Relaxed structures from a DFT study of Ba on In's site in InAl3As4 (P-43m)

They can include metastable forms and reference structures, such as a clean host or a free molecule. Learned potentials proposed many of the starting structures, and made any amorphous part.

A periodic cell (Al36As48BaIn11, charge -1), relaxed in r2SCAN with forces of up to 0.10 eV/Å left:
96
Lattice="5.7807 11.5614 5.7807 5.7807 5.7807 -11.5614 -5.7807 11.5614 -5.7807" pbc="T T T"
As 1.768 19.108 -15.572
Al 2.931 17.352 -14.409
As 1.497 15.825 -13.074
In 0.001 11.576 -11.569
Al 2.885 14.444 -11.565
In -0.005 17.339 -11.572
Al 2.89 20.23 -11.56
As 4.277 10.035 -10.063
As 1.516 13.058 -10.052
As 7.288 13.051 -10.052
As -1.504 15.824 -10.061
As 4.282 15.818 -10.065
As 1.509 18.837 -10.056
As 4.278 21.614 -10.059
Al 2.892 11.538 -8.676
Al -0.006 14.425 -8.676
Al 5.783 14.438 -8.667
Al 2.896 17.318 -8.682
Al -0.003 20.219 -8.674
Al 5.785 20.225 -8.679
Al 2.881 23.102 -8.664
Al 5.81 8.714 -8.617
Al 5.743 25.963 -8.635
As 4.265 7.276 -7.308
As 1.502 10.042 -7.284
As -1.53 13.055 -7.296
As 4.263 13.057 -7.295
As 1.51 15.806 -7.309
As 7.292 15.819 -7.284
As 4.276 18.835 -7.305
As 1.497 21.602 -7.28
As 7.25 21.652 -7.296
As 4.243 24.597 -7.253
As 7.272 10.109 -7.224
In -0.007 5.795 -5.785
Al 2.884 8.645 -5.784
In -0.012 11.556 -5.786
Al 2.889 14.437 -5.783
In 5.79 17.336 -5.787
In 0.042 17.352 -5.824
Al 2.911 20.224 -5.789
Al 8.627 20.261 -5.816
Al 2.875 25.989 -5.764
In 5.741 11.571 -5.736
Al 8.634 14.4 -5.744
Al -2.839 14.495 -5.75
As 1.507 7.277 -4.265
As -1.515 10.045 -4.285
As 4.252 10.027 -4.271
As 1.504 13.055 -4.273
As 4.283 15.822 -4.285
As -1.444 15.89 -4.292
As 1.538 18.813 -4.321
As 7.311 18.826 -4.276
As 4.335 21.598 -4.319
As 7.242 13.034 -4.245
As 9.884 15.645 -4.106
Al 2.885 5.758 -2.889
Al -0.007 8.663 -2.897
Al 2.877 11.538 -2.885
Al 5.774 14.444 -2.87
Al 0.001 14.451 -2.891
Al -2.882 17.328 -2.882
Al 2.899 17.321 -2.899
Al 8.633 17.275 -2.852
Al 0.034 20.178 -2.933
Al 5.796 20.209 -2.906
Al 2.93 23.055 -2.931
As 1.673 21.423 -1.686
As 1.498 4.254 -1.505
As -1.516 7.28 -1.516
As 4.265 7.278 -1.519
As 1.496 10.037 -1.501
As -1.474 13.066 -1.476
As 4.258 13.055 -1.508
As 1.506 15.832 -1.503
As 4.31 18.818 -1.537
As -1.512 18.855 -1.513
As 7.246 15.818 -1.448
Ba 0.024 0.115 0.02
In -0.005 5.772 -0.005
Al 2.892 8.656 0.003
In -0.001 11.556 -0.001
In 5.777 11.557 0.008
Al 2.884 14.443 0.005
In 0 17.351 -0.002
Al 2.923 20.184 -0.04
As 4.279 10.038 1.506
As 7.285 13.046 1.53
As 1.476 13.053 1.476
As 4.267 15.873 1.466
As 1.509 18.857 1.508
Al 5.745 14.482 2.844
Al 2.855 11.564 2.852
Al 2.881 17.331 2.88
As 4.036 13.29 4.034

A periodic cell (Al18As24BaIn5, charge +2, atomic moments summing to 0.5 μB), relaxed in r2SCAN with forces of up to 0.13 eV/Å left:
48
Lattice="-5.7807 -5.7807 5.7807 -5.7807 5.7807 5.7807 -5.7807 0 -11.5614" pbc="T T T"
As -10.046 -1.506 -7.289
As -7.292 1.433 -7.293
Al -8.58 -2.74 -5.76
In -5.724 0.011 -5.772
Al -8.667 2.76 -5.77
As -10.13 1.508 -4.256
As -7.246 -1.418 -4.229
As -9.77 -3.849 -3.839
Al -5.802 -2.89 -2.872
Al -2.961 -0.056 -2.902
Al -8.714 0.036 -2.875
Al -11.686 2.924 -2.933
Al -5.856 2.89 -2.887
Al -11.665 -2.78 -2.755
As -4.288 -1.551 -1.493
As -13.138 1.476 -1.477
As -7.332 1.511 -1.489
As -10.119 4.239 -1.519
As -7.277 -4.248 -1.437
As -10.064 -1.447 -1.43
In -5.818 -0.045 -0.053
Ba -16.508 0.131 -0.102
Al -8.69 -2.878 0.049
In -11.601 0.038 0.047
Al -8.731 2.874 -0.008
As -1.457 -1.432 1.383
As -10.081 -4.245 1.534
As -13.158 -1.485 1.483
As -7.308 -1.495 1.533
As -4.303 1.424 1.468
As -10.085 1.51 1.532
As -7.348 4.268 1.477
Al -2.866 -0.071 2.817
Al -5.944 2.747 2.769
Al -5.759 -2.873 2.869
Al -8.719 -0.013 2.908
Al -14.424 -0.018 3.028
As -4.051 3.848 3.855
As -7.445 -4.179 4.155
As -10.114 -1.513 4.265
As -7.354 1.476 4.294
In -5.761 0.024 5.722
Al -8.755 -2.894 5.796
In -11.576 -0.031 5.809
Al -8.66 2.913 5.819
As -7.241 -1.531 7.199
As -10.073 1.48 7.279
Al -8.607 -0.028 8.537

A periodic cell (Al18As24BaIn5, charge -1), relaxed in r2SCAN with forces of up to 0.11 eV/Å left:
48
Lattice="-5.7807 -5.7807 5.7807 -5.7807 5.7807 5.7807 -5.7807 0 -11.5614" pbc="T T T"
Al -8.721 -0.034 -8.608
As -9.956 4.176 -7.356
As -7.238 1.479 -7.331
As -10.087 -1.498 -7.213
Al -8.609 -2.867 -5.761
In -5.748 -0.003 -5.832
Al -8.635 2.858 -5.828
In -11.567 -0.001 -5.746
As -13.048 -1.518 -4.272
As -7.217 -1.466 -4.282
As -10.025 1.502 -4.283
As -9.879 -4.137 -4.157
As -13.413 3.861 -3.875
Al -11.487 -2.857 -2.877
Al -14.427 -0.033 -2.868
Al -8.638 0.006 -2.902
Al -2.895 0.051 -2.947
Al -11.533 2.801 -2.815
As -7.239 -4.248 -1.478
As -10.032 -1.451 -1.474
As -4.211 -1.501 -1.514
As -7.257 1.523 -1.532
As -10.012 4.267 -1.522
As -13.03 1.434 -1.425
In -5.74 0.018 -0.062
Al -8.64 -2.856 -0.007
Al -8.646 2.883 -0.006
In -11.544 -0.033 0.079
Ba -0.29 -0.061 0.174
As -10.067 -4.259 1.441
As -13.077 -1.534 1.522
As -7.239 -1.44 1.451
As -10.028 1.515 1.515
As -4.222 1.478 1.451
As -7.282 4.246 1.526
Al -5.753 -2.834 2.845
Al -11.534 -2.878 2.875
Al -14.399 0.042 2.91
Al -8.633 0.015 2.884
Al -11.523 2.908 2.893
Al -5.703 2.862 2.87
As -7.449 -4.04 4.035
As -10.085 -1.44 4.264
As -7.247 1.512 4.278
Al -8.683 -2.83 5.726
In -11.6 -0.013 5.806
Al -8.703 2.808 5.807
As -10.088 1.437 7.3

A periodic cell (Al18As24BaIn5, charge +2, net moment 1 μB), relaxed in HSE06:
48
Lattice="-5.7807 -5.7807 5.7807 -5.7807 5.7807 5.7807 -5.7807 0 -11.5614" pbc="T T T"
As -7.314 1.454 -7.375
As -10.061 -1.611 -7.196
In -5.726 0.078 -5.893
Al -8.749 2.846 -5.894
Al -8.439 -2.815 -5.732
Ba -11.392 -4.973 -5.539
As -12.983 -1.591 -4.294
As -7.172 -1.342 -4.297
As -10.077 1.493 -4.315
As -9.331 -4.009 -3.545
Al -5.746 -2.802 -2.955
Al -2.978 -0.118 -2.976
Al -11.661 2.816 -2.962
Al -8.679 0.049 -2.922
Al -5.775 2.805 -2.922
Al -11.517 -2.794 -2.668
As -7.548 -4.102 -1.773
As -4.283 -1.538 -1.474
As -13.15 1.435 -1.537
As -7.287 1.493 -1.516
As -10.162 4.098 -1.456
As -10.062 -1.332 -1.409
Al -8.72 -2.789 0.023
In -5.76 0.027 -0.036
Al -8.7 2.791 0.008
In -11.641 0.081 0.062
As -13.014 -1.668 1.395
As -10.028 -4.28 1.451
As -7.256 -1.475 1.484
As -4.268 1.434 1.541
As -7.326 4.202 1.475
As -10.078 1.485 1.552
Al -5.728 -2.876 2.803
Al -14.421 -0.468 2.926
Al -2.877 -0.169 2.853
Al -8.66 -0.006 2.892
Al -5.754 2.866 2.908
As -7.628 -4.035 3.928
As -10.092 -1.519 4.216
As -7.289 1.479 4.257
As -4.391 4.296 4.316
Al -8.773 -2.87 5.832
In -11.594 -0.118 5.78
In -5.789 -0.008 5.758
Al -8.638 2.861 5.777
As -10.081 1.441 7.215
As -7.252 4.246 7.198
Al -8.732 -0.157 8.662

A periodic cell (Al18As24BaIn5, charge +1), relaxed in HSE06:
48
Lattice="-5.7807 -5.7807 5.7807 -5.7807 5.7807 5.7807 -5.7807 0 -11.5614" pbc="T T T"
As -7.299 1.418 -7.3
Al -8.619 -2.734 -5.783
In -5.717 0.025 -5.764
Al -8.672 2.751 -5.782
As -10.146 1.509 -4.256
As -7.261 -1.419 -4.244
As -9.774 -3.822 -3.825
Al -5.796 -2.869 -2.872
Al -8.72 0.041 -2.878
Al -11.717 2.908 -2.915
Al -5.852 2.901 -2.901
Al -11.704 -2.765 -2.769
Al -2.879 0.048 -2.844
As -4.267 -1.513 -1.521
As -13.16 1.464 -1.465
As -7.325 1.518 -1.5
As -10.13 4.243 -1.526
As -7.263 -4.239 -1.427
As -10.084 -1.447 -1.444
In -5.807 -0.035 -0.057
Al -8.697 -2.863 0.047
Ba -16.424 0.008 0.017
Al -8.723 2.892 -0.012
In -11.601 0.04 0.053
As -4.282 1.458 1.433
As -10.072 -4.242 1.54
As -13.175 -1.477 1.474
As -7.302 -1.473 1.505
As -10.088 1.525 1.526
As -7.36 4.299 1.474
Al -5.952 2.751 2.739
Al -2.893 -0.072 2.803
Al -5.883 -2.919 2.912
Al -8.721 -0.014 2.888
Al -14.417 0.001 3.042
As -4.055 3.842 3.841
As -4.303 -1.516 4.237
As -7.227 -4.359 4.343
As -10.105 -1.521 4.252
As -7.356 1.478 4.284
Al -8.678 -2.949 5.689
In -5.769 0.014 5.717
In -11.551 -0.036 5.804
Al -8.68 2.917 5.811
As -7.285 -1.517 7.188
As -7.248 4.323 7.182
As -10.11 1.52 7.284
Al -8.652 -0.002 8.529

A periodic cell (Al18As24BaIn5, charge +1), relaxed in HSE06 with forces of up to 0.18 eV/Å left:
48
Lattice="-5.7807 -5.7807 5.7807 -5.7807 5.7807 5.7807 -5.7807 0 -11.5614" pbc="T T T"
As -7.286 1.411 -7.301
Al -8.61 -2.725 -5.785
In -5.713 0.025 -5.763
Al -8.658 2.738 -5.779
As -10.144 1.508 -4.256
As -7.253 -1.415 -4.241
As -9.754 -3.81 -3.813
Al -5.793 -2.87 -2.869
Al -8.72 0.039 -2.876
Al -11.715 2.906 -2.914
Al -5.849 2.898 -2.897
Al -11.702 -2.76 -2.768
Al -2.884 0.045 -2.848
As -4.271 -1.51 -1.519
As -13.16 1.465 -1.465
As -7.327 1.517 -1.5
As -10.129 4.244 -1.525
As -7.255 -4.241 -1.419
As -10.09 -1.442 -1.438
In -5.813 -0.038 -0.061
Al -8.696 -2.861 0.045
Ba -16.514 0.021 0.022
Al -8.724 2.891 -0.011
In -11.604 0.042 0.057
As -4.29 1.451 1.431
As -10.072 -4.24 1.536
As -13.172 -1.481 1.478
As -7.302 -1.472 1.505
As -10.091 1.525 1.524
As -7.359 4.299 1.473
Al -5.952 2.746 2.734
Al -2.897 -0.069 2.807
Al -5.879 -2.917 2.908
Al -8.723 -0.014 2.886
Al -14.407 -0.001 3.05
As -4.03 3.825 3.825
As -4.304 -1.515 4.239
As -7.239 -4.349 4.331
As -10.104 -1.519 4.252
As -7.357 1.478 4.282
Al -8.685 -2.95 5.692
In -5.767 0.017 5.714
In -11.545 -0.036 5.806
Al -8.683 2.916 5.807
As -7.277 -1.519 7.178
As -7.26 4.317 7.191
As -10.106 1.519 7.285
Al -8.637 0 8.516

A periodic cell (Al18As24BaIn5, net moment 1 μB), relaxed in HSE06:
48
Lattice="-5.7807 -5.7807 5.7807 -5.7807 5.7807 5.7807 -5.7807 0 -11.5614" pbc="T T T"
As -7.283 1.425 -7.305
Al -8.621 -2.761 -5.77
In -5.718 0.02 -5.788
Al -8.663 2.779 -5.801
As -7.247 -1.416 -4.261
As -10.124 1.514 -4.266
As -9.732 -3.829 -3.833
Al -5.805 -2.875 -2.875
Al -8.721 0.026 -2.884
Al -2.9 0.037 -2.873
Al -11.691 2.889 -2.903
Al -5.844 2.9 -2.9
Al -11.658 -2.782 -2.791
As -4.269 -1.528 -1.53
As -13.141 1.469 -1.461
As -7.322 1.508 -1.509
As -10.103 4.239 -1.529
As -7.26 -4.254 -1.423
As -10.103 -1.429 -1.433
In -5.8 -0.042 -0.074
Al -8.701 -2.857 0.027
Ba -16.628 0.041 0.02
Al -8.709 2.885 -0.008
In -11.6 0.045 0.069
As -4.304 1.439 1.42
As -10.077 -4.242 1.518
As -13.156 -1.488 1.486
As -7.303 -1.469 1.489
As -10.083 1.53 1.534
As -7.343 4.281 1.488
Al -2.909 -0.058 2.82
Al -5.882 2.772 2.768
Al -5.872 -2.903 2.896
Al -8.711 -0.009 2.892
Al -14.417 0.012 3.012
As -4.022 3.871 3.876
As -4.3 -1.518 4.247
As -7.301 -4.3 4.284
As -10.111 -1.506 4.259
As -7.336 1.487 4.276
Al -8.699 -2.927 5.713
In -5.768 0.01 5.725
In -11.556 -0.025 5.82
Al -8.692 2.89 5.807
As -7.272 -1.511 7.194
As -7.302 4.27 7.234
As -10.096 1.503 7.305
Al -8.642 -0.024 8.568

A periodic cell (Al18As24BaIn5, charge -1), relaxed in HSE06 with forces of up to 0.14 eV/Å left:
48
Lattice="-5.7807 -5.7807 5.7807 -5.7807 5.7807 5.7807 -5.7807 0 -11.5614" pbc="T T T"
As -7.303 1.439 -7.34
As -10.081 -1.559 -7.245
In -5.774 -0.016 -5.866
Al -8.67 2.828 -5.816
Al -8.617 -2.89 -5.726
As -13.037 -1.556 -4.3
As -7.221 -1.476 -4.283
As -10.053 1.47 -4.277
As -13.105 4.13 -4.216
As -9.827 -4.11 -4.028
Al -2.956 -0.044 -2.962
Al -14.439 -0.114 -2.862
Al -8.672 -0.03 -2.901
Al -11.588 2.815 -2.874
Al -11.529 -2.884 -2.832
As -7.299 1.519 -1.557
As -7.283 -4.275 -1.459
As -4.244 -1.56 -1.493
As -10.075 -1.461 -1.453
As -13.081 1.441 -1.465
As -10.047 4.209 -1.521
In -5.763 0.025 -0.104
Al -8.679 -2.877 0.007
Al -8.669 2.859 0.005
In -11.575 0.001 0.067
As -10.101 -4.308 1.429
As -7.257 -1.43 1.42
As -13.088 -1.549 1.499
As -4.256 1.431 1.463
As -10.049 1.501 1.537
As -7.281 4.216 1.523
Al -5.797 -2.842 2.808
Al -11.553 -2.898 2.859
Al -2.905 -0.122 2.875
Al -14.41 -0.035 2.94
Al -8.669 -0.029 2.895
Al -5.736 2.819 2.881
Al -11.562 2.876 2.912
As -7.734 -3.876 3.818
As -4.238 4.146 4.239
As -10.141 -1.45 4.29
As -7.291 1.478 4.273
Ba -5.942 -5.397 5.644
Al -8.754 -2.846 5.756
In -11.61 0.015 5.835
In -5.786 -0.02 5.778
Al -8.674 2.815 5.837
As -10.064 1.427 7.34

A periodic cell (Al18As24BaIn5, net moment 1 μB), relaxed in HSE06 with forces of up to 0.18 eV/Å left:
48
Lattice="-5.7807 -5.7807 5.7807 -5.7807 5.7807 5.7807 -5.7807 0 -11.5614" pbc="T T T"
Al -8.706 -0.014 -8.574
As -7.241 1.507 -7.313
As -10.065 -1.512 -7.209
As -10.043 4.272 -7.248
In -5.769 -0.016 -5.832
Al -8.649 2.897 -5.817
Al -8.634 -2.917 -5.724
In -11.571 0.01 -5.738
As -10.021 -4.279 -4.279
As -13.041 -1.515 -4.257
As -7.223 -1.494 -4.273
As -10.004 1.49 -4.289
As -13.35 3.848 -3.863
Al -2.909 0.022 -3.016
Al -11.47 -2.892 -2.904
Al -8.626 -0.002 -2.903
Al -14.436 -0.054 -2.831
Al -11.461 2.768 -2.776
As -7.257 -4.238 -1.525
As -10.03 -1.466 -1.501
As -4.177 -1.488 -1.505
As -7.255 1.536 -1.544
As -9.993 4.281 -1.506
As -13.037 1.44 -1.427
In -5.729 0.049 -0.086
Al -8.633 -2.853 -0.034
Ba -0.688 0.019 0.041
Al -8.629 2.89 -0.003
In -11.531 -0.04 0.064
As -10.07 -4.249 1.416
As -7.233 -1.418 1.416
As -4.192 1.476 1.448
As -13.067 -1.524 1.519
As -10.015 1.516 1.502
As -7.236 4.246 1.514
Al -5.695 -2.778 2.779
Al -11.535 -2.874 2.861
Al -14.43 0.042 2.863
Al -8.617 0.028 2.87
Al -11.5 2.907 2.888
Al -5.654 2.894 2.886
As -7.568 -3.862 3.856
As -10.081 -1.423 4.243
As -7.215 1.517 4.253
Al -8.705 -2.767 5.751
In -11.608 0.016 5.77
Al -8.684 2.776 5.782
As -10.059 1.43 7.298

A periodic cell (Al18As24BaIn5, charge +3), relaxed in HSE06:
48
Lattice="-5.7807 -5.7807 5.7807 -5.7807 5.7807 5.7807 -5.7807 0 -11.5614" pbc="T T T"
As -7.297 1.446 -7.352
As -10.037 -1.588 -7.224
Ba -10.952 -5.249 -5.883
In -5.706 0.084 -5.847
Al -8.667 2.74 -5.769
Al -8.459 -2.753 -5.699
As -12.952 -1.579 -4.328
As -7.186 -1.307 -4.262
As -10.125 1.49 -4.267
As -9.395 -3.991 -3.565
Al -11.705 2.874 -2.965
Al -5.785 -2.8 -2.936
Al -3.005 -0.079 -2.921
Al -8.708 0.053 -2.877
Al -5.81 2.821 -2.892
Al -11.529 -2.806 -2.69
As -7.617 -4.09 -1.783
As -4.312 -1.535 -1.46
As -13.178 1.474 -1.508
As -7.32 1.513 -1.486
As -10.097 -1.342 -1.399
As -10.195 4.103 -1.444
Al -8.752 -2.782 0.042
In -5.8 0.017 -0.032
Al -8.743 2.803 0.025
In -11.644 0.1 0.057
As -13.034 -1.614 1.426
As -10.043 -4.25 1.498
As -7.287 -1.472 1.508
As -4.288 1.436 1.543
As -7.385 4.255 1.475
As -10.107 1.499 1.576
Al -5.763 -2.851 2.842
Al -2.854 -0.137 2.839
Al -5.922 2.779 2.817
Al -8.705 -0.01 2.906
Al -14.447 -0.438 2.974
As -7.57 -4.085 4.049
As -4.106 3.949 3.99
As -10.098 -1.535 4.238
As -7.35 1.47 4.296
In -5.76 0.008 5.72
In -11.561 -0.128 5.813
Al -8.642 2.922 5.804
Al -8.761 -2.877 5.857
As -7.197 4.35 7.138
As -10.099 1.488 7.237
Al -8.624 -0.065 8.543

A periodic cell (Al18As24BaIn5, charge +2, net moment 1 μB), relaxed in DD-RSH-CAM:
48
Lattice="-5.7807 -5.7807 5.7807 -5.7807 5.7807 5.7807 -5.7807 0 -11.5614" pbc="T T T"
As -7.319 1.456 -7.378
As -10.058 -1.613 -7.198
In -5.726 0.081 -5.893
Al -8.752 2.848 -5.895
Al -8.442 -2.819 -5.732
Ba -11.393 -4.953 -5.537
As -12.985 -1.593 -4.292
As -7.173 -1.344 -4.295
As -10.076 1.495 -4.314
As -9.33 -4.013 -3.544
Al -5.745 -2.804 -2.953
Al -2.973 -0.123 -2.972
Al -11.662 2.816 -2.964
Al -8.679 0.048 -2.922
Al -5.773 2.804 -2.921
Al -11.516 -2.796 -2.671
As -7.548 -4.104 -1.772
As -4.282 -1.541 -1.472
As -13.156 1.436 -1.543
As -7.289 1.494 -1.516
As -10.163 4.093 -1.455
As -10.06 -1.335 -1.41
Al -8.717 -2.79 0.025
In -5.759 0.029 -0.034
Al -8.7 2.791 0.01
In -11.643 0.083 0.06
As -13.013 -1.673 1.394
As -10.022 -4.281 1.456
As -7.254 -1.477 1.487
As -4.264 1.436 1.547
As -7.324 4.202 1.474
As -10.076 1.484 1.555
Al -5.726 -2.881 2.806
Al -14.422 -0.474 2.925
Al -2.874 -0.172 2.851
Al -8.66 -0.009 2.893
Al -5.754 2.869 2.907
As -7.628 -4.036 3.928
As -10.091 -1.52 4.215
As -7.29 1.482 4.254
As -4.4 4.304 4.325
Al -8.772 -2.871 5.831
In -11.604 -0.107 5.766
In -5.79 -0.008 5.756
Al -8.636 2.861 5.778
As -10.08 1.44 7.213
As -7.243 4.252 7.188
Al -8.737 -0.159 8.661

A periodic cell (Al18As24BaIn5, charge +1), relaxed in DD-RSH-CAM:
48
Lattice="-5.7807 -5.7807 5.7807 -5.7807 5.7807 5.7807 -5.7807 0 -11.5614" pbc="T T T"
As -7.303 1.418 -7.299
Al -8.621 -2.736 -5.783
In -5.716 0.025 -5.764
Al -8.676 2.752 -5.782
As -10.146 1.512 -4.252
As -7.263 -1.42 -4.243
As -9.774 -3.817 -3.821
Al -5.797 -2.869 -2.873
Al -8.721 0.041 -2.878
Al -11.72 2.91 -2.918
Al -5.854 2.901 -2.902
Al -11.709 -2.766 -2.769
Al -2.877 0.049 -2.841
As -4.265 -1.516 -1.524
As -13.163 1.466 -1.468
As -7.327 1.519 -1.501
As -10.131 4.24 -1.53
As -7.266 -4.239 -1.429
As -10.082 -1.451 -1.446
In -5.806 -0.036 -0.057
Al -8.697 -2.864 0.047
Ba -16.406 0.009 0.019
Al -8.725 2.892 -0.013
In -11.6 0.04 0.052
As -4.281 1.461 1.436
As -10.068 -4.24 1.544
As -13.178 -1.477 1.474
As -7.303 -1.476 1.508
As -10.085 1.526 1.528
As -7.364 4.3 1.474
Al -5.957 2.751 2.739
Al -2.891 -0.072 2.801
Al -5.884 -2.922 2.915
Al -8.721 -0.015 2.889
Al -14.42 0 3.039
As -4.057 3.84 3.838
As -10.102 -1.525 4.249
As -4.3 -1.519 4.233
As -7.359 1.479 4.285
As -7.22 -4.366 4.352
Al -8.677 -2.95 5.69
In -5.767 0.014 5.716
In -11.549 -0.036 5.803
Al -8.678 2.919 5.811
As -7.288 -1.517 7.188
As -7.242 4.332 7.173
As -10.108 1.525 7.286
Al -8.655 -0.002 8.531

A periodic cell (Al18As24BaIn5, charge +1), relaxed in DD-RSH-CAM with forces of up to 0.19 eV/Å left:
48
Lattice="-5.7807 -5.7807 5.7807 -5.7807 5.7807 5.7807 -5.7807 0 -11.5614" pbc="T T T"
As -7.291 1.412 -7.301
Al -8.613 -2.726 -5.785
In -5.712 0.025 -5.761
Al -8.664 2.739 -5.779
As -10.145 1.51 -4.252
As -7.256 -1.417 -4.239
As -9.757 -3.809 -3.812
Al -5.795 -2.869 -2.87
Al -8.721 0.038 -2.876
Al -11.718 2.91 -2.917
Al -5.851 2.898 -2.899
Al -11.708 -2.762 -2.769
Al -2.881 0.046 -2.844
As -4.268 -1.513 -1.522
As -13.164 1.467 -1.468
As -7.329 1.519 -1.501
As -10.129 4.241 -1.528
As -7.258 -4.24 -1.422
As -10.088 -1.448 -1.443
In -5.811 -0.039 -0.059
Al -8.696 -2.861 0.046
Ba -16.488 0.021 0.022
Al -8.725 2.892 -0.012
In -11.604 0.042 0.055
As -4.288 1.456 1.436
As -10.068 -4.237 1.541
As -13.177 -1.481 1.478
As -7.303 -1.476 1.509
As -10.089 1.527 1.527
As -7.363 4.3 1.473
Al -5.957 2.748 2.736
Al -2.894 -0.069 2.804
Al -5.88 -2.92 2.912
Al -8.723 -0.015 2.886
Al -14.411 -0.001 3.049
As -4.035 3.825 3.824
As -4.3 -1.517 4.233
As -7.23 -4.358 4.342
As -10.101 -1.525 4.25
As -7.361 1.479 4.281
Al -8.682 -2.953 5.693
In -5.765 0.016 5.713
In -11.543 -0.037 5.806
Al -8.68 2.919 5.807
As -7.281 -1.519 7.179
As -7.251 4.327 7.181
As -10.104 1.524 7.287
Al -8.642 -0.001 8.518

A periodic cell (Al18As24BaIn5, net moment 1 μB), relaxed in DD-RSH-CAM:
48
Lattice="-5.7807 -5.7807 5.7807 -5.7807 5.7807 5.7807 -5.7807 0 -11.5614" pbc="T T T"
As -7.287 1.426 -7.305
Al -8.623 -2.762 -5.772
In -5.717 0.02 -5.788
Al -8.666 2.78 -5.799
As -7.25 -1.418 -4.26
As -10.124 1.516 -4.263
As -9.73 -3.823 -3.829
Al -5.806 -2.875 -2.876
Al -8.722 0.025 -2.884
Al -2.898 0.037 -2.87
Al -11.694 2.892 -2.906
Al -5.845 2.9 -2.901
Al -11.663 -2.783 -2.792
As -4.267 -1.53 -1.533
As -13.142 1.471 -1.463
As -7.325 1.508 -1.51
As -10.103 4.235 -1.532
As -7.263 -4.254 -1.425
As -10.102 -1.432 -1.435
In -5.799 -0.043 -0.074
Al -8.702 -2.858 0.026
Ba -16.611 0.043 0.022
Al -8.71 2.885 -0.008
In -11.6 0.045 0.069
As -4.303 1.442 1.423
As -10.074 -4.24 1.522
As -13.159 -1.489 1.487
As -7.304 -1.471 1.492
As -10.081 1.531 1.536
As -7.347 4.282 1.489
Al -2.907 -0.058 2.818
Al -5.886 2.773 2.768
Al -5.873 -2.905 2.899
Al -8.711 -0.01 2.892
Al -14.42 0.01 3.01
As -4.023 3.869 3.873
As -4.297 -1.52 4.242
As -7.295 -4.308 4.293
As -10.109 -1.51 4.258
As -7.34 1.488 4.276
Al -8.698 -2.929 5.714
In -5.767 0.01 5.724
In -11.555 -0.024 5.82
Al -8.691 2.892 5.806
As -7.276 -1.511 7.195
As -7.296 4.279 7.225
As -10.095 1.508 7.306
Al -8.644 -0.023 8.569

A periodic cell (Al18As24BaIn5, charge -1), relaxed in DD-RSH-CAM:
48
Lattice="-5.7807 -5.7807 5.7807 -5.7807 5.7807 5.7807 -5.7807 0 -11.5614" pbc="T T T"
As -7.303 1.444 -7.343
As -10.013 4.14 -7.322
As -10.079 -1.562 -7.248
In -5.778 -0.013 -5.864
Al -8.665 2.825 -5.81
Al -8.618 -2.889 -5.726
As -13.039 -1.558 -4.296
As -7.221 -1.477 -4.28
As -10.055 1.468 -4.278
As -13.108 4.122 -4.209
As -9.827 -4.116 -4.031
Al -2.957 -0.045 -2.964
Al -14.44 -0.112 -2.863
Al -8.673 -0.03 -2.901
Al -11.583 2.812 -2.869
Al -11.527 -2.884 -2.834
As -7.3 1.516 -1.554
As -7.284 -4.276 -1.464
As -4.245 -1.56 -1.493
As -10.071 -1.463 -1.452
As -13.086 1.443 -1.466
As -10.048 4.212 -1.516
In -5.763 0.027 -0.101
Al -8.677 -2.881 0.007
Al -8.67 2.857 0.005
In -11.573 0.004 0.062
As -10.102 -4.306 1.431
As -7.259 -1.43 1.419
As -13.082 -1.546 1.497
As -4.251 1.434 1.465
As -10.048 1.497 1.537
As -7.281 4.217 1.52
Al -5.796 -2.84 2.807
Al -11.555 -2.901 2.861
Al -2.905 -0.12 2.877
Al -14.409 -0.039 2.94
Al -8.667 -0.029 2.897
Al -5.737 2.819 2.878
Al -11.56 2.874 2.911
As -7.742 -3.868 3.81
As -10.144 -1.449 4.286
As -7.289 1.478 4.273
Ba -5.945 -5.384 5.65
Al -8.755 -2.841 5.757
In -11.61 0.017 5.833
In -5.787 -0.023 5.777
Al -8.676 2.813 5.834
As -10.064 1.43 7.341

A periodic cell (Al18As24BaIn5, net moment 1 μB), relaxed in DD-RSH-CAM with forces of up to 0.19 eV/Å left:
48
Lattice="-5.7807 -5.7807 5.7807 -5.7807 5.7807 5.7807 -5.7807 0 -11.5614" pbc="T T T"
Al -8.702 -0.011 -8.577
As -7.242 1.511 -7.312
As -10.061 -1.51 -7.21
As -10.055 4.283 -7.236
In -5.769 -0.015 -5.831
Al -8.652 2.901 -5.818
Al -8.636 -2.92 -5.725
In -11.572 0.009 -5.738
As -10.029 -4.288 -4.29
As -13.043 -1.514 -4.253
As -7.225 -1.496 -4.274
As -10.002 1.49 -4.29
As -13.348 3.847 -3.863
Al -2.906 0.017 -3.013
Al -11.47 -2.895 -2.907
Al -8.626 -0.004 -2.903
Al -14.439 -0.053 -2.827
Al -11.456 2.77 -2.778
As -7.259 -4.239 -1.527
As -10.031 -1.468 -1.503
As -4.178 -1.489 -1.505
As -7.257 1.536 -1.545
As -9.991 4.282 -1.506
As -13.037 1.443 -1.43
In -5.731 0.049 -0.085
Al -8.633 -2.852 -0.034
Ba -0.699 0.022 0.044
Al -8.629 2.89 -0.003
In -11.533 -0.039 0.064
As -10.065 -4.249 1.419
As -7.233 -1.421 1.42
As -4.193 1.477 1.45
As -13.068 -1.525 1.52
As -10.015 1.516 1.503
As -7.235 4.244 1.514
Al -5.689 -2.78 2.78
Al -11.534 -2.875 2.861
Al -14.433 0.042 2.861
Al -8.616 0.027 2.87
Al -11.5 2.907 2.888
Al -5.653 2.897 2.89
As -7.567 -3.861 3.855
As -10.078 -1.427 4.243
As -7.214 1.516 4.251
Al -8.702 -2.769 5.754
In -11.607 0.015 5.77
Al -8.68 2.779 5.778
As -10.054 1.432 7.295
